DFT results

Calculations on Cd3 Na2 Te4 in P-43m, No. 215 with MS2 yield an electron effective mass of 0.13 electron masses.
Calculations on Mg1 O2 Zn1 in P3m1, No. 156 with DFT (PBEsol) yield an electron effective mass of 0.24 electron masses.
Calculations on Bi1 K1 O2 in R-3m, No. 166 with r2SCAN meta-GGA yield an electron effective mass of 0.37 electron masses.
With DFT (PBE), we obtain for Li2 Mo1 O6 Ti1 in R3, No. 146 (+1.5% biaxial strain in the (11-20) plane) (remark: doubtful) an electron effective mass of 1.78 electron masses.
With optB88-vdW, we obtain for LaCN2Cl in P21/m (remark: doubtful) an electron effective mass of 2.62 electron masses.
With DFT (PBEsol), we obtain for SiO2 in P6222 (+2.25% shear strain between [1-100] and [11-20]) an electron effective mass of 0.53 electron masses. Experiment gives SiO2 (amorphous) an electron mass of 0.5 m_e (film, tunnelling effective mass, thermally grown thin oxide, Fowler-Nordheim tunnelling).
With DFT (PBE), we obtain for S1 Te1 Zn2 in P3m1, No. 156 (+1.12% shear strain between [1-100] and [11-20]) an electron effective mass of 0.11 electron masses.
With DFT (PBE), we obtain for Hf3 Se8 Zr1 in C2/m, No. 12 (+1% biaxial strain in the (100) plane) (remark: doubtful) an electron effective mass of 0.48 electron masses.
With DFT (PBEsol), we obtain for zirconium(IV) oxide in P4_2/nmc, No. 137 (at 8 GPa) an electron effective mass of 0.72 electron masses.
Calculations on CrO3 in Ama2 (-1.2% biaxial strain in the (001) plane) with PBE+D3(BJ) (remark: doubtful: the k-points may have missed a band edge, or a crossing of bands) yield an electron effective mass of 6.79 electron masses.
With DFT (PBEsol), we obtain for Cs2Pb2Cl3Br3 in Cm (-0.8% biaxial strain in the (100) plane) an electron effective mass of 0.33 electron masses.
With DFT (PBEsol), we obtain for Cs1 Cu1 O1 in I4/mmm, No. 139 an electron effective mass of 0.36 electron masses.
With vdW-DF-cx, we obtain for B-ditantalum pentoxide (at 4 GPa) an electron effective mass of 1.40 electron masses.
Calculations on glaserite-type K3NaSe2O8 in P-3m1, No. 164 (+3% uniaxial strain along [1-100]) with r2SCAN meta-GGA yield an electron effective mass of 0.56 electron masses.
With DFT (PBE), we obtain for Sc2GaAlO6 in Cm (at 5 GPa) an electron effective mass of 0.50 electron masses.
With r²SCAN+rVV10, we obtain for Ge1 O2 Zn1 in Pmma, No. 51 an electron effective mass of 0.47 electron masses.
Calculations on Al1 Ga1 Na2 O4 in P2/m, No. 10 (at 7.5 GPa) with DFT (PBE) yield an electron effective mass of 0.35 electron masses.
Calculations on a two-dimensional crystal of yttrium trichloride (+1.5% biaxial strain in its plane) with LDA (VWN) yield an electron effective mass of 2.35 electron masses.
With DFT-LDA, we obtain for orthorhombic tritantalum pentanitride (-3.6% biaxial strain in the (001) plane) an electron effective mass of 0.32 electron masses.
With LDA (VWN), we obtain for hexagonal boron nitride (+2.4% biaxial strain in the (0001) plane, other dimensions held) an electron effective mass of 0.50 electron masses.
With rSCAN, we obtain for titanium(IV) oxide in P4_2nm, No. 102 (remark: doubtful) an electron effective mass of 1.13 electron masses. As measured, TiO2 (anatase, I41/amd) has an electron mass of 1 m_e (approximate).
With r²SCAN+D3(BJ), we obtain for delafossite ScCuO2 in R-3m (+2.25% shear strain between [11-20] and [1-100]) (remark: doubtful) an electron effective mass of 0.67 electron masses.
With r2SCAN meta-GGA, we obtain for plumbous chloride in P4_2/mnm, No. 136 an electron effective mass of 0.63 electron masses.
With DFT (PBE), we obtain for 8H-zinc monosulfide an electron effective mass of 0.17 electron masses. In the lab, ZnS (hexagonal (C6v)) shows an electron mass of 0.28 m_e (single crystal).
Calculations on LiBO2 in P21/c (-2.25% uniaxial strain along [001], other dimensions held) with revTPSS yield an electron effective mass of 0.60 electron masses.
Calculations on Cl5 Cs3 Zn1 in I4/mcm, No. 140 (+0.5% uniaxial strain along [100]) with DFT (PBEsol) yield an electron effective mass of 0.42 electron masses.
With r2SCAN meta-GGA, we obtain for GeSi9 in R3m an electron effective mass of 0.26 electron masses.
With DFT (PBE), we obtain for Cd1 Te2 Zn1 in Pmm2, No. 25 an electron effective mass of 0.06 electron masses.
With DFT (PBEsol), we obtain for Ga3 Gd1 O6 in Cm, No. 8 (on the lattice of InGa3O6) an electron effective mass of 0.28 electron masses.
With DFT (PBE), we obtain for Al3 Bi1 O6 in Cm, No. 8 an electron effective mass of 1.22 electron masses.
With LAK, we obtain for calcite calcium carbonate in R-3c, No. 167 an electron effective mass of 1.62 electron masses.
With DFT (PBE), we obtain for a sheet of BiSbGa2Te6 (+3% biaxial strain in its plane) an electron effective mass of 0.21 electron masses.